Y<sub>3</sub>Sc<sub>2</sub>AlN<sub>6</sub> (P2/m) / r2SCAN / ΔH<sub>f</sub> -1.78 eV per atom
GaAlNAs (Pmm2), same cell size and shape as GaAlNSb / revTPSS / DOS within ~0.2 eV of E<sub>F</sub> 0.243 states/eV per atom / average electron speed at the Fermi level 7.911 10⁵ m/s